Simulation summary

Task: estimate the r2SCAN meta-GGA result for orthorhombic intermetallic Pd3Ag [Imm2, orthorhombic].
Answer: shortest Ag–Ag distance 2.77 Å and shortest Pd–Pd distance 2.77 Å

Q: What does r²SCAN+U give for monoclinic thallium lead neptunium oxide (Tl2PbNp3O12) [C2/m, monoclinic]?
A: The Np–O nearest-neighbor distance is 1.83 Å, the Tl–O nearest-neighbor distance is 2.64 Å and the Pb–O nearest-neighbor distance is 2.80 Å.

Task: estimate the r²SCAN+rVV10 result for CsCaSmCl6 [P-31c].
Answer: Sm–Cl nearest-neighbor distance 2.70 Å, Ca–Cl nearest-neighbor distance 2.73 Å and Cs–Cl nearest-neighbor distance 3.44 Å

Q: What does r2SCAN meta-GGA give for cubic sodium yttrium nickel hydride (NaYNiH6) [F-43m, cubic]?
A: The Ni–H nearest-neighbor distance is 1.63 Å, the Na–H nearest-neighbor distance is 2.41 Å and the Y–H nearest-neighbor distance is 2.41 Å.

Q: What does r²SCAN+U give for monoclinic lithium molybdenum fluoride (LiMoF6) [C2/m, monoclinic]?
A: The Mo–F nearest-neighbor distance is 1.88 Å and the Li–F nearest-neighbor distance is 1.98 Å.

Q: What does r²SCAN+rVV10 give for Ac6CdSi2S14 [P3]?
A: The Si–S nearest-neighbor distance is 2.10 Å, the Cd–S nearest-neighbor distance is 2.73 Å and the Ac–S nearest-neighbor distance is 2.97 Å.

Task: estimate the r2SCAN meta-GGA result for monoclinic palladium gallium germanide (Pd8GaGe2) [C2/m, monoclinic].
Answer: Pd–Ge nearest-neighbor distance 2.44 Å and Pd–Ga nearest-neighbor distance 2.54 Å

Task: estimate the r²SCAN+rVV10 result for monoclinic CdPb2O2At2 [C2/m, monoclinic].
Answer: Cd–O nearest-neighbor distance 2.18 Å, Pb–O nearest-neighbor distance 2.29 Å and Cd–At nearest-neighbor distance 3.15 Å

Q: What does r²SCAN+rVV10 give for monoclinic calcium thulium antimonide (Ca3TmSb3) [Cc, monoclinic]?
A: The Tm–Sb nearest-neighbor distance is 3.05 Å and the Ca–Sb nearest-neighbor distance is 3.10 Å.

Task: estimate the r2SCAN meta-GGA result for orthorhombic intermetallic Sr2PtAgIn4 [Amm2, orthorhombic].
Answer: Pt–In nearest-neighbor distance 2.79 Å, Ag–In nearest-neighbor distance 2.85 Å, Sr–Pt nearest-neighbor distance 3.14 Å and Sr–Ag nearest-neighbor distance 3.18 Å

Q: What does r²SCAN+rVV10 give for Rb2CaZnAs2 [Ibam]?
A: The Zn–As nearest-neighbor distance is 2.64 Å, the Ca–As nearest-neighbor distance is 2.89 Å and the Rb–As nearest-neighbor distance is 3.35 Å.

Q: What does r²SCAN+rVV10 give for monoclinic Rb2TeS3 [P21/c, monoclinic]?
A: The Te–S nearest-neighbor distance is 2.35 Å and the Rb–S nearest-neighbor distance is 3.27 Å.

Q: What does r2SCAN meta-GGA give for GdZnTl [P63/mmc]?
A: The Zn–Tl nearest-neighbor distance is 2.72 Å and the Gd–Zn nearest-neighbor distance is 3.27 Å.

Task: estimate the r²SCAN+rVV10 result for monoclinic TlGe2Se4 [Cm, monoclinic].
Answer: Ge–Se nearest-neighbor distance 2.31 Å and Tl–Se nearest-neighbor distance 3.19 Å

Task: estimate the r²SCAN+rVV10 result for K2Sc2Bi2Se [I4/mmm].
Answer: Sc–Se nearest-neighbor distance 2.54 Å, Sc–Bi nearest-neighbor distance 3.20 Å and K–Se nearest-neighbor distance 3.23 Å

Q: What does r2SCAN meta-GGA give for monoclinic PuBO3 [P21/m, monoclinic]?
A: The B–O nearest-neighbor distance is 1.37 Å and the Pu–O nearest-neighbor distance is 2.35 Å.

Q: What does r2SCAN meta-GGA give for Cu4SeS3 [Pmn21]?
A: The Cu–S nearest-neighbor distance is 2.23 Å and the Cu–Se nearest-neighbor distance is 2.36 Å.

Q: What does r²SCAN+rVV10 give for CsMgScS3 [Cmcm]?
A: The Mg–S nearest-neighbor distance is 2.37 Å, the Sc–S nearest-neighbor distance is 2.63 Å and the Cs–S nearest-neighbor distance is 3.48 Å.

Q: What does r2SCAN meta-GGA give for rhombohedral intermetallic Cu3Zn2Al2 [R-3m, rhombohedral]?
A: The Cu–Al nearest-neighbor distance is 2.45 Å and the Cu–Zn nearest-neighbor distance is 2.48 Å.

Q: What does r²SCAN+U give for monoclinic thallium lanthanum nickel oxide (TlLa2NiO6) [P21/c, monoclinic]?
A: The Ni–O nearest-neighbor distance is 1.91 Å, the Tl–O nearest-neighbor distance is 2.16 Å and the La–O nearest-neighbor distance is 2.39 Å.

Task: estimate the r2SCAN meta-GGA result for orthorhombic calcium sulfate [Pmn21, orthorhombic].
Answer: S–O nearest-neighbor distance 1.47 Å and Ca–O nearest-neighbor distance 2.29 Å

Task: estimate the r2SCAN meta-GGA result for monoclinic intermetallic Ba6RhAu3 [P21/c, monoclinic].
Answer: Ba–Rh nearest-neighbor distance 2.99 Å and Ba–Au nearest-neighbor distance 3.21 Å

Q: What does r2SCAN meta-GGA give for hexagonal intermetallic ScHfPd4Ga2 [P-6m2, hexagonal]?
A: The Pd–Ga nearest-neighbor distance is 2.55 Å, the Hf–Pd nearest-neighbor distance is 2.82 Å and the Sc–Pd nearest-neighbor distance is 2.85 Å.

Task: estimate the r2SCAN meta-GGA result for monoclinic Ca3P2F [C2/c, monoclinic].
Answer: Ca–F nearest-neighbor distance 2.24 Å, shortest P–P distance 2.31 Å and Ca–P nearest-neighbor distance 2.82 Å

Q: What does r2SCAN meta-GGA give for cubic intermetallic ZrMn3Rh4 [Im-3m, cubic]?
A: The Mn–Rh nearest-neighbor distance is 2.69 Å and the Zr–Rh nearest-neighbor distance is 2.69 Å.

Task: estimate the r2SCAN meta-GGA result for hexagonal intermetallic Cu3Au [P63/mmc, hexagonal].
Answer: shortest Cu–Cu distance 2.55 Å and Cu–Au nearest-neighbor distance 2.64 Å

Q: What does r2SCAN meta-GGA give for Ti6PdSb2 [P-62m]?
A: The Ti–Pd nearest-neighbor distance is 2.54 Å and the Ti–Sb nearest-neighbor distance is 2.80 Å.

Q: What does r2SCAN meta-GGA give for tetragonal tungsten iron silicide (WFe3Si2) [P4/mmm, tetragonal]?
A: The Fe–Si nearest-neighbor distance is 2.35 Å and the W–Fe nearest-neighbor distance is 2.62 Å.

Task: estimate the r²SCAN+rVV10 result for rhombohedral francium mercury phosphide (Fr4HgP2) [R-3m, rhombohedral].
Answer: Hg–P nearest-neighbor distance 2.39 Å and Fr–P nearest-neighbor distance 3.53 Å

Task: estimate the r2SCAN meta-GGA result for orthorhombic calcium nickel arsenide (Ca3Ni4As4) [Pmmm, orthorhombic].
Answer: Ni–As nearest-neighbor distance 2.25 Å, Ca–As nearest-neighbor distance 3.01 Å and Ca–Ni nearest-neighbor distance 3.07 Å

Task: estimate the r2SCAN meta-GGA result for trigonal Fr2SeF6 [P-3m1, trigonal].
Answer: Se–F nearest-neighbor distance 1.95 Å and Fr–F nearest-neighbor distance 3.24 Å

Task: estimate the r2SCAN meta-GGA result for tetragonal intermetallic Sr2Ag4ZnAl3 [P-4m2, tetragonal].
Answer: Ag–Al nearest-neighbor distance 2.62 Å, Ag–Zn nearest-neighbor distance 2.65 Å and Sr–Zn nearest-neighbor distance 3.47 Å